According to r2SCAN+rVV10 on r2SCAN geometries, (0001) cleavage through a layer of substitutional Co on Ru sites in Ru (P6_3/mmc) (7.9 Co per nm² or 1 per 2 primitive cells of the plane, neutral cell, cut between atomic planes 2.13 Å apart) (remark: the same calculation in r2SCAN missed its lab check) has a segregation energy per Co atom from the bulk to the relaxed fracture surface (negative for an embrittler) of -0.38 eV and a change in relaxed work of separation ΔW_sep/W_sep,0 relative to the pure crystal of -7.4 %.